Al<sub>6</sub>Re [#63], off-stoichiometric, +0.2 at.% Re
functional: r2SCAN + dilute-defect thermodynamics
remark: this method missed its lab check on diffusion in compounds; a lower path may exist; may not be converged with the cell's size
Q<sub>eff</sub> (E<sub>f</sub> + E<sub>m</sub>) for diffusion via Re vacancies, ∥ a, 300 °C: 6.98 eV